Computed values

Within DFT-PBEsol, SnRhRuTi (F-43m) (remark: doubtful: the cell is unstable against strain in DFT) is found to have an elastic modulus C11 of 139.3 GPa, an elastic modulus C12 of 250.0 GPa and an elastic modulus C44 of 63.26 GPa.
BiSbO4 (I41/a) was studied in DFT (LDA) (remark: doubtful: the cell is unstable against strain in DFT), where its elastic modulus C11 equals 202.5 GPa, its elastic modulus C12 equals 157.5 GPa, its elastic modulus C13 equals 84.00 GPa, its elastic modulus C33 equals 174.7 GPa and its elastic modulus C44 equals 25.69 GPa.
W₂CuCoP₄ (P-3m1) was studied in SevenNet-0 (machine-learned potential), where its elastic modulus C11 equals 142.1 GPa, its elastic modulus C12 equals 135.3 GPa, its elastic modulus C13 equals 152.5 GPa, its elastic modulus C33 equals 245.8 GPa and its elastic modulus C44 equals 33.30 GPa.
Within PET-MAD-S 1.6 (machine-learned potential), RhPtB₂ (I-4m2) (remark: doubtful: the cell is unstable against strain in DFT) is found to have an elastic modulus C11 of 311.9 GPa, an elastic modulus C12 of 312.5 GPa, an elastic modulus C13 of 102.6 GPa, an elastic modulus C33 of 203.4 GPa and an elastic modulus C44 of 23.62 GPa.
BaSrSi4 (F-43m) was studied in MACE-MPA-0 (machine-learned potential), where its elastic modulus C11 equals 37.92 GPa, its elastic modulus C12 equals 11.52 GPa and its elastic modulus C44 equals -5.39 GPa.
SnPdAu (F-43m) was studied in DFT-PBEsol (remark: doubtful: the cell is unstable against strain in DFT), where its elastic modulus C11 equals 104.5 GPa, its elastic modulus C12 equals 122.4 GPa and its elastic modulus C44 equals -16.21 GPa.
InAg₅ (P4/mmm) was studied in PET-OMAD-S (machine-learned potential), where its elastic modulus C11 equals 90.33 GPa, its elastic modulus C12 equals 104.1 GPa, its elastic modulus C13 equals 91.00 GPa, its elastic modulus C33 equals 114.8 GPa and its elastic modulus C44 equals 39.65 GPa.
Within MACE-MPA-0 (machine-learned potential), GaCuAuMg (F-43m) is found to have an elastic modulus C11 of 84.00 GPa, an elastic modulus C12 of 86.61 GPa and an elastic modulus C44 of 28.58 GPa.